With HSE06, we obtain for V on Hf's site in monoclinic HfO2 (space group P21/c) (charge +1) a distance between V and its 4th closest O neighbour of 1.94 angstrom, a k_stretch(V–O) for the 4th nearest O of 3.4 eV/Å², a distance between V and its 5th closest O neighbour of 2.04 angstrom, a k_stretch(V–O) for the 5th nearest O of -0.4 eV/Å², a distance between V and its 6th closest O neighbour of 2.38 angstrom and a k_stretch(V–O) for the 6th nearest O of -4.6 eV/Å².

With HSE06, we obtain for substitutional vanadium on the In site in IGZO (space group #160) (ordered model, charge +2) (remark: its small supercell probably lowers the symmetry) a distance between V and its 6th closest O neighbour of 2.16 angstrom and a k_stretch(V–O) for the 6th nearest O of -2.4 eV/Å².